Computed values

According to r²SCAN+U+rVV10, K2InVCl6 in P-1 has a closest V–Cl contact distance of 2.35 Å, a closest In–Cl contact distance of 2.97 Å and a closest K–Cl contact distance of 3.13 Å.
According to r²SCAN, Ca3IrZn3 in C2/m, no. 12 has a closest Ir–Zn contact distance of 2.47 Å, a first-neighbor distance r(Zn–Zn) of 2.55 Å, a closest Ca–Ir contact distance of 2.99 Å and a closest Ca–Zn contact distance of 3.00 Å.
According to r²SCAN+rVV10, C18H12ClCu2N4O2 in Ama2, no. 40 has a closest C–H contact distance of 1.08 Å, a closest C–O contact distance of 1.28 Å, a closest C–N contact distance of 1.33 Å, a closest Cu–N contact distance of 1.88 Å and a closest H–Cl contact distance of 2.46 Å.
At the r²SCAN level, Ca2ZnAl in Fm-3m shows a closest Ca–Al contact distance of 3.20 Å and a closest Ca–Zn contact distance of 3.20 Å.
At the r²SCAN level, ScNiRhGa in F-43m, no. 216 shows a closest Ni–Ga contact distance of 2.65 Å, a closest Sc–Ni contact distance of 2.65 Å and a closest Sc–Rh contact distance of 2.65 Å.
According to r²SCAN, Rb3ZnF6 in I4/m, no. 87 has a closest Zn–F contact distance of 1.89 Å and a closest Rb–F contact distance of 2.67 Å.
According to r²SCAN, ScAuZn11 in C2/m, no. 12 has a first-neighbor distance r(Zn–Zn) of 2.51 Å, a closest Au–Zn contact distance of 2.56 Å and a closest Sc–Zn contact distance of 3.09 Å.
According to r²SCAN+U, K2TlNi3F12 in R-3m, no. 166 has a closest Ni–F contact distance of 1.90 Å, a closest Tl–F contact distance of 2.19 Å and a closest K–F contact distance of 2.89 Å.
At the r²SCAN level, BaMg4Al in Pmma, no. 51 shows a closest Mg–Al contact distance of 2.75 Å and a closest Ba–Al contact distance of 3.43 Å.
According to r²SCAN+rVV10, Tl5I5Br in C2/m, no. 12 has a closest Tl–I contact distance of 3.27 Å and a closest Tl–Br contact distance of 3.28 Å.
At the r²SCAN level, La3Ag in Imm2, no. 44 shows a closest La–Ag contact distance of 3.19 Å.
According to r²SCAN, SrPdPtIn5 in Imm2, no. 44 has a closest Pd–In contact distance of 2.62 Å, a closest Pt–In contact distance of 2.64 Å and a closest Sr–Pt contact distance of 3.46 Å.